Computed values

Crystal & System & Method & Remark & Thermochemical threshold energy at 0 K [eV] \\
\hline
the gas-phase dissociative ionization e⁻ + SiH2(OiPr) → SiH(OiPr)⁺ + H + 2 e⁻ & - & ωB97M-V//ωB97X-D3(BJ) & not checked against measurements & 10.37 \\
the gas-phase dissociative electron attachment e⁻ + CH2ClCH2Cl → CH2ClCHCl⁻ (as loosely held pieces) + H & parent molecule: 1,2-dichloroethane & ωB97M-V//ωB97X-D3(BJ) & not checked against measurements & 1.00 \\
gas-phase dissociative electron attachment e⁻ + Sn(OtBu)4 → Sn(OtBu)3⁻ + OtBu & - & ωB97M-V//ωB97X-D3(BJ) & not checked against measurements & 0.39 \\
gas-phase electron–WF$_4$Cl collision process yielding the WF$_3$Cl⁺ fragment ion, a neutral F atom and 2 free electrons & - & PBE0-D3(BJ)//ωB97X-D3(BJ) & not checked against measurements & 13.25 \\